Calculated properties

According to r2SCAN+rVV10, the reaction acetone → C3H5O* + H* (by C-H scission, with the H going to the surface's N) on clean TiN(100) (1.16 nm² supercell) (remark: its electronic state is in doubt) has a H–N separation at the saddle point for the bond that forms of 1.32 Å, a dTS(C–H) of the bond cleaved in the reaction of 1.43 Å and a lower bound on ν_imag of the transition state of 1300 cm⁻¹. According to r2SCAN+rVV10, the reaction O-H* + SiMe2(NMe2)2 → O-SiMe2(NMe2)* + HNMe2 (SiMe2(NMe2)2 = bis(dimethylamino)dimethylsilane) on methylated amorphous SiO2 (a model of SiOCH), with 2.8 Si-CH3 and 1.4 OH per nm² (1.45 nm² cell) (remark: one patch of a glass that a learned potential made; the slab may have a lower form) has a H–N separation at the saddle point for the bond that forms of 1.04 Å, a Si–O separation at the saddle point for the bond that forms of 2.26 Å, a dTS(O–H) of the bond cleaved in the reaction of 1.72 Å, a dTS(Si–N) of the bond cleaved in the reaction of 1.93 Å, a lower bound on ν_imag of the transition state of 97 cm⁻¹ and a ZPE(TS) − ZPE(separated reactants) of 0.15 eV. According to r2SCAN+rVV10, the reaction N-SiH(NMe2)2* + N2H4 → N-SiH(NMe2)(NHNH2)* + HNMe2 (co-reactant's ligand exchange; following N-H* + SiH(NMe2)3 → N-SiH(NMe2)2* + HNMe2; the grafted Si is bonded to one NH of the surface) on β-Si3N4(0001) bearing 6.0 NH2 groups and 6.0 NH groups per nm² (1.50 nm² surface cell) has a TS distance between the H and N atoms that become bonded of 1.33 Å, a TS distance between the Si and N atoms that become bonded of 1.90 Å, a d(N–H) at the TS (bond cleaved) of 1.25 Å, a d(Si–N) at the TS (bond cleaved) of 2.02 Å and a lower bound on the magnitude of the imaginary frequency at the transition state of 1200 cm⁻¹. At the r2SCAN+rVV10 level, the reaction O-H* + Hf(NEtMe)4 → O-Hf(NEtMe)3* + HNEtMe (first ligand exchange) on hydroxylated wurtzite ZnO(10-10), with 3.0 terminal OH, 3.0 bridging OH and 3.0 H2O per nm² (1.34 nm² cell) shows a TS distance between the H and N atoms that become bonded of 1.38 Å, a TS distance between the Hf and O atoms that become bonded of 2.23 Å, a d(O–H) at the TS (bond cleaved) of 1.15 Å, a d(Hf–N) at the TS (bond cleaved) of 2.18 Å and a lower bound on the magnitude of the imaginary frequency at the transition state of 410 cm⁻¹.